DFT results

Crystal  Space group  Method  Result  experiment
Cu4AgIr3  Cm  HSE06  calculated band gap 0.00 eV  -
Ir2Ti  Pnma  HSE06  formation energy -0.88 eV/atom  -
ordered GaP0.75As0.25  R3m  GW (G0W0@r2SCAN)  calculated band gap 2.00 eV  GaP0.75As0.25 (alloy, F-43m): band gap = 2.12 eV (300 K, indirect, single-crystal epitaxial film, optical measurement)
iridium(III) selenide  R-3m  rev-vdW-DF2  formation energy -0.10 eV/atom  -